DFT results

Rh [Fm-3m], vacancy-trapped bromine, Br in 12-fold Rh coordination / r²SCAN / ħω_min of the three Br normal modes (frozen host) 9 meV / Br vibrational energy ħω (middle of three modes, frozen host lattice) 9 meV / vibrational quantum hν of Br in a rigid host (stiffest of three modes) 9 meV
CuAl2 [I4/mcm], Br migration by the interstitial mechanism, at the highest saddle for diffusion along [001], Br next to 5 Al, host Al displaced off the lattice sites / r²SCAN / ħω of Br (softer of two modes perpendicular to the path, fixed host) 13 meV / energy ħω of the higher of the two Br modes transverse to the diffusion path (frozen lattice) 26 meV